Calculated properties

formula; space group; method; result
Rb₂NaCdF₆; Fm3̄m, no. 225; r2SCAN meta-GGA; "imaginary part of the interband dielectric function at 0.5 eV 0.80; imaginary part of the interband dielectric function at 0.75 eV 0.00; imaginary part of the interband dielectric function at 1 eV 1.0; imaginary part of the interband dielectric function at 1.25 eV 4.5; imaginary part of the interband dielectric function at 1.5 eV 0.56; imaginary part of the interband dielectric function at 2 eV 0.32"
Sc₄Au₂In₅; P2/m, no. 10; r2SCAN meta-GGA; "imaginary part of the interband dielectric function at 3 eV 14; imaginary part of the interband dielectric function at 5 eV 6.9"
Sc₄SiAsTe₂; P2/m, no. 10; r2SCAN meta-GGA; "imaginary part of the interband dielectric function at 3 eV 10; imaginary part of the interband dielectric function at 5 eV 8.2"
YAgAl₂; R3̄m, no. 166; r2SCAN meta-GGA; "imaginary part of the interband dielectric function at 0.5 eV 84; imaginary part of the interband dielectric function at 0.75 eV 41; imaginary part of the interband dielectric function at 1 eV 24; imaginary part of the interband dielectric function at 1.25 eV 20; imaginary part of the interband dielectric function at 1.5 eV 19; imaginary part of the interband dielectric function at 2 eV 19"